Calculations on Ir on Ti's site in tetragonal SrTiO3 (I4/mcm) (charge +2, spin 3/2, about C1 symmetry, nucleus: O with 1 Ir at 1.92 Å, 1 Ti at 2.06 Å and 2 Sr at 2.69 to 2.72 Å, 1.92 Å from the atom with the most spin) with r2SCAN on HSE06 geometries (remark: some of the distortion may be the host's own) yield an eQV_zz/h at the ¹⁷O nucleus of -4.99 MHz and a net unpaired spin inside the atomic Voronoi polyhedron of 0.188 electrons. With DD-r2SCAN, we obtain for the point defect Nb(Mg) in MgO (No. 225) (N↑ − N↓ equivalent to 0 μB at q = +3 and 1 μB at q = +2) (remark: such values missed their lab check) an emission bandwidth at 0 K for hole capture by a center of charge +2 of 0.76 eV. With RPBE//r2SCAN+rVV10, we obtain for the ligand transfer F* + Al(C2H5)3 → C2H5* + AlF(C2H5)2, which hands C2H5 to a top Al atom (originally bonded to 5 F) on α-AlF3(01-12) at its fivefold site (1.92 nm² cell) (remark: r2SCAN+rVV10 missed its lab check on barriers; a higher saddle may lie on the way; a lower path may exist) an Ea from the adsorbed state of 0.96 eV, an apparent activation barrier relative to the separated reactants of 0.61 eV and an Ea,rev (from an intermediate) of 0.23 eV. With r2SCAN-D4//ωB97X-D3(BJ), we obtain for the gas-phase oxidative addition Rh(EtCp) + H2O → RhH(EtCp)(OH) (remark: the same calculation in ωB97M-V missed its lab check on activation energies) a H(TS) − H(separated reactants) at 298 K on the triplet (S = 1) surface of -10.2 kJ mol⁻¹. Calculations on a 6-atom Ni cluster on bare rutile TiO2(110) (unreacted with the surface) with DFT (PBEsol) (remark: the same calculation in r2SCAN+rVV10 missed its lab check; depends on the slab's thickness) yield a ΔE(upright or heaped − flat-lying) of -0.26 eV. Calculations on the reaction Al(CH3)3(g) → Al(CH3)2* + CH3* (dissociative adsorption) at two atoms of one trimer (bare As and bare As) on bare InAs(111)B-(2×2) (1.92 nm² simulation cell) with RPBE//r2SCAN+rVV10 (remark: not checked against measurements; other bonds change too) yield a ΔE_rxn from the separated reactants to the product of 1.22 eV. With r2SCAN + Landauer transport, we obtain for substitutional Mo (Ni site) at the (101) twin boundary of NiSi in the MnP structure (solute coverage 0.99 atoms/nm²) (remark: this method missed its lab check on pure metals' clean boundaries; a lower structure may exist; what a magnetic solute adds depends strongly on the functional; the functionals differ on the solute's moment; may not be converged) a spin-up specific resistance of 3.73 fΩ m² and a spin-down resistance-area product of 3.58 fΩ m². With LAK on r2SCAN geometries, we obtain for a Zn atom (bonded to 4 O at 1.94 to 2.05 Å) (the lower in coupling of 2 such) in amorphous Ga-Zn-O with Ga:Zn = 1:5 (defect-free, melt-quenched sample 6) (remark: such values missed their lab check; a learned potential made the glass) a ⁶⁷Zn quadrupolar coupling constant C_Q of -19.7 MHz. Calculations on Si–O bond cleavage in SiH2(OSiH3)–OSiH3 (hydrogen silsesquioxane cluster model) by F⁻ in aqueous solution (explicit solvation by 3 further H2O, 1 mol dm⁻³ etchant, by an associative mechanism) with r2SCAN-D4/SMD//B3LYP-D4 (remark: this method missed its lab check) yield a complexation free energy at 25 °C (reactant complex minus separated reactants) of 24.0 kJ mol⁻¹, a ΔG of the adduct intermediate with respect to the separate reactants at 25 °C of 21.2 kJ mol⁻¹ and a G(product complex) − G(separated reactants) at 25 °C of 29.5 kJ mol⁻¹. Calculations on an N atom (in C6H20N4Ta; bonded to 2 C and Ta; accepting an H bond from O) of the adsorbed product of the step O-Ta(NMe2)4* + NH3 → O-Ta(NH2)(NMe2)3* + HNMe2 (earlier: Ta(NMe2)5 binds at O-H and loses NMe2 as HNMe2) on α-cristobalite SiO2(101) slab with single (Q3) silanols at a coverage of 4.9 nm⁻² (areal coverage of 0.61 per square nanometer) with r2SCAN ΔSCF on r2SCAN+rVV10 geometries (remark: not checked against measurements; the product may have lower forms) yield a N 1s binding energy shift with respect to N bonded to 2 C and Ta in gaseous pentakis(dimethylamido)tantalum, average of 5 such atoms of 1.28 eV, an initial-state N 1s binding energy shift vs. N bonded to 2 C and Ta in gas-phase Ta(NMe2)5, mean of 5 such atoms of 1.82 eV and a final-state (screening) part of the N 1s shift relative to N bonded to 2 C and Ta in gaseous Ta(NMe2)5, a mean over 5 such atoms of -0.54 eV. With hybrid DFT (HSE06), we obtain for a nearest-neighbor Mn(Ga)–S(N) pair in wurtzite GaN (No. 186) (q = 0, S = 5/2, approximate Cs symmetry) a net spin magnetization summed over all Ga sites of 0.12 electrons, a net spin magnetization summed over all Mn sites of 4.51 electrons, a net spin magnetization summed over all N sites of 0.29 electrons and a net spin magnetization summed over all S sites of 0.07 electrons. Calculations on dissociation of adsorbed Zr(CH3)Br3 into adsorbed ZrBr3 and CH3 on the Al-terminated (110) surface of D0₂₃ ZrAl3 with RPBE//rev-vdW-DF2 (remark: this method puts whole depositions too far uphill) yield a ΔE_rxn (species adsorbed separately) of 0.21 eV.